Simulation summary

| Compound | System | Functional | Remark | Energy of the molecular precursor state relative to the gas-phase molecule plus the empty glass [eV] |
|---|---|---|---|---|
| porous low-k organosilicate glass (SiCOH) with two methyl groups per three Si atoms (simulated as Si27C18O45H54) | reaction Si-CH3 + NH3 → Si-NH2 + CH4 of one molecule with one Si-CH3 bond, representative scissile bond of 1.84 Å, attacked Si center bearing 3 O and 1 C, departing C bearing 3 H and 1 Si, angled 109°, 111° and 112° from that bond | r2SCAN+rVV10 | not checked against measurements; the glass is a bond-switching model | -0.39 |
| amorphous SiCN:H with a hydrogen content of 39 at.% (simulation cell Si36N22C28H54) | reaction Si-C + CH3OH → Si-OCH3 + H-C of one molecule with one Si-C bond, scissile bond of 1.96 Å chosen to give a low-energy transition structure, attacked Si center bearing 1 N and 3 C, departing C bearing 1 H and 3 Si, angled 102°, 111° and 121° from that bond | r2SCAN on r2SCAN+rVV10 geometries | not checked against measurements; the glass is a bond-switching model | 0.10 |